DFT results

SevenNet-l3i5 (machine-learned potential) run on kesterite copper cadmium germanium selenide finished: formation enthalpy = -0.34 eV atom⁻¹
r2SCAN+rVV10 run on Hf2S3Se3Sn [R3] finished: formation enthalpy = -1.26 eV atom⁻¹
r2SCAN meta-GGA run on Mo5Pt3 [Cmmm] finished: formation enthalpy = -0.20 eV atom⁻¹
HSE06 hybrid DFT run on MoP4Ta2Ti [Pmm2] (remark: doubtful: it includes the strain energy of another functional's geometry) finished: formation enthalpy = -1.03 eV atom⁻¹
HSE06 hybrid DFT run on HfSe2Te2Zr [P-6m2] (remark: doubtful: it includes the strain energy of another functional's geometry) finished: formation enthalpy = -1.10 eV atom⁻¹
HSE06 hybrid DFT run on BiO4Sc [C2/c] finished: formation enthalpy = -1.92 eV atom⁻¹
PET-OMat-S (machine-learned potential) run on Hf2ZrCo3Ni3Ga3 [Imm2] finished: formation enthalpy = -0.48 eV atom⁻¹
SCAN run on CGe2Si5 [P3m1] (remark: doubtful: it includes the strain energy of another functional's geometry) finished: formation enthalpy = 0.32 eV atom⁻¹
r2SCAN+SOC run on CdSc2 [Cmcm] finished: formation enthalpy = -0.24 eV atom⁻¹
GGA-PBEsol run on KLiCdO2 [P3m1] finished: formation enthalpy = -1.36 eV atom⁻¹
DFT-LDA run on LuSiTi [P4/nmm] finished: formation enthalpy = -0.71 eV atom⁻¹
PET-OMAD-S (machine-learned potential) run on CuS2Y [P3m1] finished: formation enthalpy = -1.45 eV atom⁻¹
r2SCAN meta-GGA run on MgMn3SeTe3 [C2] finished: formation enthalpy = -0.79 eV atom⁻¹
MACE-MPA-0 (machine-learned potential) run on MgO8SnSrTi2 [Cm] finished: formation enthalpy = -2.79 eV atom⁻¹
WC run on Au5Ba2S6Y [C2/m] (remark: doubtful: it includes the strain energy of another functional's geometry) finished: formation enthalpy = -0.94 eV atom⁻¹
MS0 run on Fe2NaS4Tl [Cm] (remark: not the ground state; doubtful) finished: formation enthalpy = -0.37 eV atom⁻¹